DFT results

Q: What does ωB97M(2)//PBE0-D3(BJ) give for the gas-phase reaction Ti(nBu)Cl3 → TiHCl3 + C4H8 (C4H8: 1-butene) (remark: not checked against measurements)?
A: The reaction enthalpy at 298 K is 144.5 kJ/mol.

Q: What does r2SCAN ΔSCF give for the Ge-O pair (Ge_Si–O_C) in 4H-silicon carbide (4H polytype, charge 0, on the Si site with 4 C at 1.89 to 1.90 Å and the C site with 4 Si at 1.89 Å, atom: Si with 1 O at 1.68 Å and 3 C at 1.84 to 1.91 Å, 1.7 Å from the defect) (remark: such values missed their lab check; the frozen core may make Si's shifts 10 to 20% too large)?
A: The core-level Si 2p binding-energy shift (relative to the same site in the perfect crystal) is 0.66 eV, the core-level Si 2p binding-energy shift (relative to the mean over Si's sites in the perfect crystal) is 0.67 eV, the initial-state part of the Si 2p shift (relative to the same site in the perfect crystal) is 0.52 eV and the final-state (screening) part of the Si 2p shift (relative to the same site in the perfect crystal) is 0.14 eV.

Task: estimate the rev-vdW-DF2//r2SCAN+rVV10 result for atomic O adsorbed on bare α-Al2O3(1-102) (coverage 0.82 per nm²) (remark: not checked against measurements).
Answer: adsorption energy (negative if bound) -2.13 eV and adsorption energy (against half a free O2 molecule) 0.95 eV

Task: estimate the DLPNO-CCSD(T)/CBS//B3LYP-D4 plus ωB97M-V/SMD solvation result for the aqueous cleavage of the Si-C bond of Si(OSiH3)(OH)2-CH3 (a cluster model of a low-k organosilicate) by HF (3 further explicit waters, etchant at 1 mol/L, associative path) (remark: this method missed its lab check).
Answer: Gibbs energy of the reactant complex relative to the separated reactants (25 °C) 22.3 kJ/mol, Gibbs energy of the first transition state relative to the separated reactants (Si-F forms and 4 H transfers, 25 °C) 126.1 kJ/mol, Gibbs energy of the intermediate relative to the separated reactants (adduct, 25 °C) 47.6 kJ/mol, Gibbs energy of the second transition state relative to the separated reactants (Si-C breaks and 3 H transfers, 25 °C) 172.4 kJ/mol and Gibbs energy of the product complex relative to the separated reactants (25 °C) -98.4 kJ/mol

Task: estimate the rev-vdW-DF2//r2SCAN+rVV10 result for adsorbed B2H6 on a fluorinated monoclinic HfO2 (-111) surface carrying 18.3 F atoms per nm² (molecular adsorption, coverage 0.76 nm⁻²) (remark: not checked against measurements; the surface is metastable, as it has a lower form).
Answer: adsorption energy (negative if bound) -0.29 eV

Q: What does LDA give for a (001) SrTiO3/BaTiO3 perovskite SL (1 and 1 cation planes in turn, stress-free, space group Cm, pseudocubic axes a ≤ b) (remark: not checked against measurements; the cell is polar, so this may be a frozen ferroelectric's response; omits the quantum motion that keeps real SrTiO3 non-polar)?
A: The ionic polarization from formal charges is 12.7 μC/cm².

Q: What does LDA give for Sc-doped wurtzite GaN with Sc on 4.17% of cation sites (cell and ions relaxed to zero stress, single Ga46Sc2N48 SQS cell)?
A: The lattice constant a is 3.166 Å and the lattice constant c is 5.148 Å.

Task: estimate the CCSD(T)//ωB97X-D3(BJ) result for the electron-induced heterolytic cleavage SeO2F → SeOF⁺ + O⁻ in the gas phase (remark: not checked against measurements).
Answer: thermochemical threshold energy at 0 K 10.84 eV